Calculated properties

| formula | space group | case | functional | density of states within about 0.2 eV of the Fermi level [states/eV per atom] | mean Fermi velocity [10⁵ m/s] |
|---|---|---|---|---|---|
| tetragonal CuPtB2 | I-4m2, tetragonal | at 4.5 GPa | vdW-DF-cx | 0.265 | 7.872 |